Computed values

formula & space group & case & method & remark & result \\
\hline
CdTiO3 with the ilmenite structure & - & stress-free, space group R-3 & r2SCAN+rVV10 & not checked against measurements; the ilmenite-type cell's phonons weren't tested & shortest lattice constant 5.236 Å; middle lattice constant 5.236 Å; longest lattice constant 14.794 Å; volume per formula unit 58.54 Å³; largest displacement from an ideal site 0.03 Å \\
amorphous InGaZnO_x (In/Ga/Zn molar ratio 4/1/1) & - & Zn atom (bonded to 5 O; 3.68 Å from the defect) at interstitial H (charge +1; as a hydroxyl; nearest metals Ga at 2.4 Å, In at 2.6 Å, In at 2.6 Å, In at 2.9 Å and Ga at 3.2 Å) & r2SCAN & such values missed their lab check; a learned potential made the glass & quadrupole coupling C_Q of ⁶⁷Zn -26.7 MHz; field-gradient asymmetry η 0.80 \\
clean molybdenum (110) surface & - & dicarbonyl(methylcyclopentadienyl)(nitrosyl)molybdenum adsorbed on a full inhibitor layer of acetylacetone (enol) (bound by Hacac → C5H7O2* + ½ H2; 3.3 per nm²), less one molecule per cell,, 1.54 nm² cell & r2SCAN+rVV10 & not checked against measurements & molecular adsorption energy (negative if bound) -0.93 eV \\
NH2 on 4H-SiC(0001) terminated by one H atom per surface Si atom & - & coverage 1.02 per nm², reacted: NH3 (with H from the surface, on Si) & RPBE-D3//r2SCAN+rVV10 & not checked against measurements; electrons probably enter the slab's conduction band, so it's sensitive to the cell and method; other products may be lower & reactive adsorption energy from the gas (negative if exothermic) -1.36 eV \\
cation-anion co-doped ZrO2 (Y on 12.5% of metal sites, F on 6.25% of anion sites) in the antipolar orthorhombic Pbca phase & - & stress-free, one quasi-random Zr28Y4O60F4 cell & r2SCAN+rVV10 & - & effective coordination number of F 2.9; mean bond length of F 2.251 Å \\
N2H4/Si0.5Ge0.5(100)-p(2×2), bare surface, buckled dimers & - & coverage 0.82 per nm², intact & r2SCAN+rVV10 & one random arrangement of the alloy & shortest bond from adsorbate N to surface Si 1.94 Å; largest change in N-N bond length on adsorption 0.027 Å; largest change in N-H bond length on adsorption 0.013 Å \\
Ca-doped rocksalt Al0.75Sc0.25N with 12.5% cation substitution and charge-compensating vacancies on 4.17% of the nitrogen sites & - & stress-free, one quasi-random Al30Sc12Ca6N46 cell & PBEsol & not checked against measurements & lattice constant a 4.280 Å \\
OH/NH-terminated β-Si3N4(0001) (6.0 OH/nm², 6.0 NH/nm²) & - & etch step (*N)2(*NH)SiF + HCl(g) → (*N)2SiClF···*NH2 (HCl adding across the Si-N back bond (to *NH)), 1.50 nm² cell & HSE06-D3(BJ)//r2SCAN+rVV10 & r2SCAN+rVV10 missed its lab check on barriers; the surface is metastable, as it has a lower form & activation barrier (from the adsorbed state) 1.10 eV; transition-state energy (relative to the separated reactants) 0.84 eV; reverse barrier (from an intermediate) 0.31 eV; overall barrier (largest rise from any state to a later one) 1.10 eV \\
bixbyite In2O3 & Ia-3, no. 206 & Mg replacing In (Mg(In)), charge +1, spin 1, on the In site with 6 O at a mean 2.19 Å, about C1 symmetry, nucleus: O with 1 Mg at 2.20 Å and 2 In at 2.20 to 2.30 Å, with the most spin & PBEsol on HSE06 geometries & a lower, rearranged state exists & isotropic ¹⁷O hyperfine coupling a -10.1 MHz; axial ¹⁷O hyperfine coupling b (A∥ = a + 2b) -38.2 MHz; quadrupole coupling eQVzz/h of ¹⁷O -8.11 MHz; net spin on the atom (in its Voronoi cell) 0.524 electrons \\
AlN (aluminum nitride) & P63mc, no. 186 & ordered P-for-N substitution (1 per 8 N sites), wurtzite structure, neutral Al8N7P cell of symmetry P3m1, in shear on (10-10) along [-12-10], other stresses relaxed & HSE06 on r2SCAN geometries & not checked against measurements; earlier instabilities weren't tested & ideal shear strength (estimated at r2SCAN's peak strain) 13.6 GPa \\
gas-phase dissociative electron attachment e⁻ + MoCl(OMe) → Mo(OMe)⁻ + Cl & - & - & B2GP-PLYP-D3(BJ)//ωB97X-D3(BJ) & not checked against measurements & thermochemical threshold energy at 0 K 3.75 eV \\
P42/nmc-phase HfO2 whose cation sites are 3.12% Mg and whose O sites are 1.56% vacant, the vacancies compensating the dopant & - & clamped to the polar phase's (111) plane at -2% biaxial strain, in its own lowest orientation, one quasi-random Hf31MgO63 cell & r2SCAN & not checked against measurements; the tetragonal cell is distorted, and is tetragonal only on average & shortest edge of the pseudocubic cell 5.065 Å; middle edge of the pseudocubic cell 5.069 Å; longest edge of the pseudocubic cell 5.178 Å \\
the reaction Ru(PhEt)(chd)* + O* → Ru(PhEt)* + cyclo[CH(O)CH2CH2CHCHCH]* on Ru(0001) precovered with 7.5 O per nm² & - & 1.59 nm² cell, PhEt: ethylbenzene, chd: 1,3-cyclohexadiene & r2SCAN+rVV10//rev-vdW-DF2 & the same calculation in rev-vdW-DF2 missed its lab check on clean surfaces' barriers; only an estimate, as no saddle converged & activation barrier from the separately adsorbed reactants 2.39 eV \\
gas-phase ion-pair formation e⁻ + Ta(CH2Ph)Cl4 → TaCl4⁻ + CH2Ph⁺ + e⁻ & - & - & ωB97M-V//ωB97X-D3(BJ) & not checked against measurements; a ground state's spin is unsure & thermochemical threshold energy at 0 K 7.22 eV \\
amorphous InGaZnO_x (In/Ga/Zn molar ratio 3/1/2) & - & Ga atom (bonded to 4 O; 3.21 Å from the defect) at an O vacancy holding one H (charge +1; as H on metal; the missing O was bonded to 1 In, 1 Ga and 2 Zn; nearest metals Zn at 2.0 Å, Zn at 2.0 Å, In at 2.5 Å, Ga at 2.9 Å and Ga at 3.2 Å) & r2SCAN & such values missed their lab check; a learned potential made the glass & quadrupole coupling C_Q of ⁷¹Ga 11.0 MHz; field-gradient asymmetry η 0.71 \\
adsorbate-free Rh(111) & - & surface Rh atom (bonded to 9 Rh, and to C and Mo of the adsorbate; 0.2 Å above the adsorbate-free surface's top heavy atom; one of 4 alike) beside reacted Mo(CO)6 (split into C4MoO4 (on Rh) and 2 × CO (on Rh)), coverage 1.01 per nm² & r2SCAN ΔSCF on r2SCAN+rVV10 geometries & its lab check passed, but had no case like this; other products may be lower & core-level Rh 3d5/2 binding energy (from the Fermi level, calibrated to one measured line) 306.90 eV; core-level Rh 3d5/2 binding-energy shift (relative to the substrate's own line) -0.32 eV; initial-state part of the Rh 3d5/2 shift (relative to the substrate's own line) -0.44 eV; final-state (screening) part of the Rh 3d5/2 shift (relative to the substrate's own line) 0.12 eV \\